First-principles data

formula  symmetry  case  method  heat of formation [eV atom⁻¹]
Hf4BeN2  Cmcm  -  DFT-r2SCAN  -1.2
Y3InN2  P6_3/mmc  -  r2SCAN+rVV10  -1.5
Sc3Se2S2  C2/m  -  DFT-PBEsol  -1.9
Mg2VO4Cl  Pbcm  -  DFT-r2SCAN  -2.7
Ti15GeS32  R-3m  -  r2SCANh  -1.4
YCuSi  P6_3/mmc  -  DFT-r2SCAN  -0.7
Zr3Mo8SiO32  C2  -  r2SCANh  -2.4
Y3GeS2  Immm  -  DFT-r2SCAN  -1.9
CsCl-type ScAl  -  -  DFT-r2SCAN  -0.5
Mn2RuSi  F-43m  -  DFT-r2SCAN  -0.4
KBa3LaIn4Bi5  Pc  -  r2SCAN+rVV10  -0.8
Pr4CuS3  I4/mmm  -  DFT-r2SCAN  -1.8
Cu2AlBS4  I-4  -  DFT-r2SCAN  -0.7
Bi12MnTa3O28  P1  -  DFT-r2SCAN  -1.8
Zr7Ta8VC16  P-1  no spin  DFT-r2SCAN  -0.8
A15 V3Pd  Pm-3n  -  DFT-r2SCAN  -0.2
Bi4Te3Se3  R3m  -  vdW-DF-cx  -0.3
CaGa(HAsO4)(AsO4)·2H2O  P2_1  -  r2SCAN+rVV10  -1.6
LiMgPd2Al2  Pmc2_1  -  DFT-r2SCAN  -0.6
Nd6OsTe2  P-62m  -  r2SCAN+rVV10  -0.8
Ni2Mn3O8  R-3m  -  r2SCAN+U  -1.6
TlSb(PO4)2  P-3  -  r2SCAN+rVV10  -2.0
cubic strontium germanate  -  -  DFT-r2SCAN  -2.4
CdNi7Ge12O32  Cm  -  r2SCAN+U  -1.7
HfMoAl6  P4/mmm  -  DFT-r2SCAN  -0.4
PbNb6Te8  P-3  -  r2SCAN+rVV10  -0.5
PbTi2O6  C2/m  -  r2SCAN+rVV10  -2.6
Gd3BiMo6O24  P1  -  DFT-r2SCAN  -2.5
Ag7FeCr8Zr8S32  Fmm2  -  DFT-r2SCAN  -1.2
Co4In3Sn  R-3m  -  DFT-r2SCAN  0.2
Ge2P2S6  R-3  -  r2SCAN+rVV10  -0.3
Hf6GaSb2  P-62m  -  DFT-r2SCAN  -0.6